1. ordered AlSb$_{0.125}$As$_{0.875}$ (F$\bar{4}$3m), Sn$_{\mathrm{Sb}}$ defect, chemically ordered alloy: DFT-r2SCAN d$_{min}$(Sn–Al), q = 0 2.55 Å, Sn dopant offset from the lattice site at q = 0 0.08 Å